Computed values

At the DFT (PBEsol) level, CsNa2ScP2O8 in P-3m1 shows a calculated band gap of 4.22 eV. At the DFT (PBEsol) level, MgGa2GeN4 in Pmm2 shows a calculated band gap of 0.93 eV. At the HSE06 hybrid DFT level, La<sub>3</sub>In<sub>2</sub>Ga in P-3m1 (+1.5% uniaxial strain along [11-20], other dimensions held) shows a calculated band gap of 0.00 eV. According to HSE06 hybrid DFT, Ba3SrAg4Se6 in Cm has a calculated band gap of 1.99 eV. According to DFT (PBEsol), BaHfSb<sub>2</sub> in C2/m has a calculated band gap of 0.00 eV. At the HSE06 hybrid DFT level, Y2Mn2CoCuGe4 in C222 shows a calculated band gap of 0.00 eV. According to GW (G0W0 from HSE06), GeSi3 in R3m has a calculated band gap of 1.28 eV. At the CAM-B3LYP level, CdHgZnSe<sub>3</sub> in Cc shows a calculated band gap of 3.43 eV. At the RS-DDH level, YAgPb<sub>2</sub>S<sub>4</sub> in P2/m (on the lattice of YAgSn2S4) shows a calculated band gap of 1.57 eV. According to DFT (PBEsol), HgBeC<sub>4</sub>N<sub>4</sub>S<sub>4</sub> in I-4 has a calculated band gap of 2.65 eV. According to HSE12s, ordered Si<sub>0.5</sub>Ge<sub>0.5</sub> in P-4m2 has a calculated band gap of 0.92 eV. In experiments on Si0.5Ge0.5 (alloy, amorphous), the optical gap is 1.43 eV (film, hydrogenated a-Si,Ge:H, about 50 at.% Ge, magnetron sputtered, Tauc plot). At the HSE06 hybrid DFT level, NbRh in P2/m (at 6 GPa) shows a calculated band gap of 0.00 eV. As measured, NbRh (phase not stated) at ambient pressure has a band gap of 0 eV (a metal, no gap).